Calculated properties

With r2SCAN+U, we obtain for trigonal MnSi2B2O8 in P321, trigonal an E_f of -2.8 eV/atom.
With DFT (r2SCAN), we obtain for orthorhombic rubidium hydroxide (RbOH) in Cmcm, orthorhombic an E_f of -1.4 eV/atom. As measured, RbOH (orthorhombic) has a formation enthalpy of -413 kJ/mol, or -1.43 eV/atom (298 K).